Simulation summary

When hexagonal GaInO₃ is calculated with DFT (PBE) (remark: doubtful: it includes the strain energy of another functional's geometry), the formation energy is -1.7 eV/atom.

When SSeTe₂VW [P3m1, #156] (superlattice with a 1 + 1 repeat) is calculated with r2SCAN meta-GGA (remark: doubtful: it includes the strain energy of another functional's geometry), the formation energy is -0.5 eV/atom.

We ran PET-MAD-S 1.6+D3(BJ) (machine-learned potential) on cesium potassium cadmium antimonide (CsK₃Cd₄Sb₄) [P2/m, #10] and found that its formation energy is -0.5 eV/atom.

We ran MACE-MPA-0 (machine-learned potential) on the Mn-Fe-Sn compound Mn₃Fe₃Sn₂ [P-6m2, #187] and found that its formation energy is 0.1 eV/atom.